DFT results

amorphous SiO2 with 4.1 OH per nm², MoCl5 adsorbed on a full inhibitor layer of butyl(dimethylamino)dimethylsilane (bound by SiMe2(nBu)(NMe2) + H* → SiC6H15* + C2H7N; 2.1 per nm²), less one molecule per cell,, 1.45 nm² cell by HSE06-D3(BJ)//r²SCAN+rVV10 (remark: not checked against measurements; one patch of a glass that a learned potential made; the slab has a lower form) => non-dissociative adsorption energy (negative if bound) -0.87 eV